Computed values

Compound & System & Functional & Remark & Segregation energy vs. lowest-energy bulk site in Ru (E_seg < 0: bound) [eV] \\
\hline
O_i at the asymmetric 86° GB (8 -9 1 5)/(4 -3 -1 -15), hcp Ru & ML-potential energy ranking 136 of 143 (1 = lowest energy), solute loading 0.97 atoms per nm² & PBEsol & not checked against measurements & -0.10 \\